Simulation summary

Compound  Space group  System  Theory  Remark  Result
HfZrSbP  R3m  -  r2SCAN  -  E_f -1.16 eV per atom
GaMo4Ge  P4/mmm  -  MACE-MPA-0 (machine-learned potential)  -  lowest q = 0 optical phonon frequency ν_opt (minus sign if imaginary) 91.94 cm^-1
GaNb5  P2/m  under uniaxial strain of +1.5% in the [100] direction, other dimensions fixed  r2SCAN+D3(BJ)  -  average DOS within approximately ±0.2 eV of the Fermi level 0.827 states/eV per atom
GaFe  P6/mmm  -  HISS  -  computed band gap Eg 0.00 eV
AlB3N4  Pm  -  rev-vdW-DF2  -  computed lowest direct band-gap energy E_dir 3.619 eV
Al2B4As3Sb3  P3m1  -  r2SCAN+SOC  -  E_f 0.04 eV per atom
SnCaO3  R-3  -  PBEsol  without LO-TO splitting  top zone-centre optical mode 601 cm^-1
GeSi2  I4_1/amd  pressurized to 0.5 GPa  LDA  -  cell volume per atom 20.4 Å3/atom
P  Amm2  +2% isotropic strain within the (001) plane  r2SCAN+D3(BJ)  -  longest P bond length in the first coordination shell 2.329 Å; perpendicular strain ε⊥ along the (001) normal -1.130 %
Sc2AsPO6  R3m  -  MS1  doubtful  electron band mass 2.60 m_0
In2Ga2STe2Se  Pm  -  LDA  doubtful: it includes the strain energy of another functional's geometry  mixing energy relative to In2Ga2SSe3 and In2Ga2STe3 in the Pm structure -2.184 meV per atom
Nb5Ni  Cmmm  at 20 GPa  optB86b-vdW  -  average DOS within approximately ±0.2 eV of the Fermi level 0.919 states/eV per atom